Crystal, Space group, System, Functional, Remark, Result
a bilayer of WSSe (S-W-Se from the bottom) on WSSe (Se-W-S from the bottom) with its upper layer shifted 5/12 of the cell's long diagonal from AbA AbA stacking, -, "at -4% biaxial strain, sites lettered from the bottom, anions in capitals, AbA BcB is at 1/3", r²SCAN+rVV10, not checked against measurements, energy measured from that of the AbA BcB registry 7.35 meV per unit cell; interlayer spacing d (between the facing atomic planes) 3.207 Å; electrostatic potential jump from the vacuum below to the vacuum above -33.4 mV
HZO, "Pc, monoclinic", "defect pair of Sc at the Hf position and the O vacancy, on the O sublattice with 2 Hf and 1 Zr neighbours, average bond length 2.11 Å, total magnetization 0 μB for q = +1 and 1 μB for q = 0", DFT-HSE06, "from an extrapolated curve; such barriers missed their lab check, and real ones can be far lower", "classical e⁻ capture barrier (CCD curve crossing, q_initial = +1) 0.06 eV"
the reactant complex of the gas-phase protolysis MoO(OH)Cl3 + H2O → MoO(OH)2Cl2 + HCl, -, singlet, ωB97X-D3(BJ), -, entropy change from the isolated reactants at 298 K and 1 bar -150.6 J/(mol K); sum of Hirshfeld charges on the atoms of the first reactant -0.14 e
FeCl2(10-14), -, "reaction Fe(hfac)* + Cl* → Fe vacancy + FeCl(hfac)(g) at a top Fe atom (originally bonded to 5 Cl), cell area 1.50 nm²", HSE06-D3(BJ)//r²SCAN+rVV10, not checked against measurements; includes a rearrangement of the surface; the vacancy's form may be peculiar to r2SCAN+rVV10, etch product desorption energy 2.83 eV